| Crystal | Symmetry | Case | Theory | Result |
|---|---|---|---|---|
| δ-Al₃Pd₂ | - | (0001) facet, Al-terminated, with Pd beneath | DFT-r2SCAN | work function 4.38 eV |
| PtGeSe | Pca2₁ | (021) facet, Se-terminated, with Pt, half a plane of Ge, Se, Pt, 2 Ge and Se beneath, from the bulk band edges | DFT-r2SCAN | ionization energy 5.37 eV |
| Cu₄La₃P₄O₂ | I4/mmm | (001) facet, P-terminated, with La beneath and, on the other side, terminated by 2 Cu, with P beneath | DFT-r2SCAN | mean surface energy 0.81 J/m²; mean tensile surface stress averaged over directions -0.6 N/m |
| Y₁₃La₃O₂₄ | C2 | (001) facet, La₃YO₆-terminated, with YO₂ beneath and, on the other side, YO₂-terminated, with Y₂O, YO₂ and O beneath | DFT-r2SCAN | mean surface energy 1.16 J/m²; filled surface states above valence top 0.21 eV; empty surface states below conduction bottom 0.80 eV; mean tensile surface stress averaged over directions 0.6 N/m |
| Al₂CuAgTe₄ | I4̄2m | aluminum on the copper site, in the growth that favours it most | r2SCAN+rVV10 with HSE06 band edges | formation energy with Fermi level at valence band top (charge +2) -0.06 eV; formation energy with Fermi level at valence band top (charge +1) 1.32 eV; formation energy with Fermi level at valence band top (charge 0) 2.04 eV; formation energy with Fermi level at valence band top (charge -1) 3.69 eV; formation energy with Fermi level at valence band top (charge -2) 5.64 eV |
| Ag2MgF8 | P21/c | (001) surface, ending in F (out of AgF) over F, Ag (out of AgF), F, F, Mg, F, F, AgF, F, F, AgF and F | DFT-r2SCAN | filled surface states above valence top 0.52 eV; tensile surface stress averaged over directions 1.2 N/m |
| Ru₂ThGe₂ | I4/mmm | - | DFT-r2SCAN | energy of formation -0.74 eV/atom |
| LaV3O9 | P21/m | (010) surface, ending in O over V | DFT-r2SCAN | filled surface states above valence top 0.24 eV; tensile surface stress averaged over directions 0.1 N/m |